## HfF₄(100) surface, reaction Hf(C2H5)2* + F* + Zn(C2H5)2(g) → Hf(C2H5)3* + ZnF(C2H5)(g) at a top Hf atom (originally bonded to 6 F), in-plane supercell area: 1.52 nm2
ωB97M-V//r2SCAN+rVV10 results
remark: not checked against measurements
reaction energy of the ligand's uptake: 1.73 eV

## F on O's site in amorphous In-Ga-Zn oxide (In:Ga:Zn = 2:1:3), charge -1, as a fluoride ion, with two electrons trapped near it, with F bonded to In at 2.20 Å, In at 2.21 Å, Zn at 2.24 Å
DFT-r2SCAN results
remark: a learned potential made the glass; in a larger cell the conduction band may take its electrons
highest harmonic wavenumber of the defect's atoms, with the host held: 319 cm-1
Bader charge of that F: -0.80 e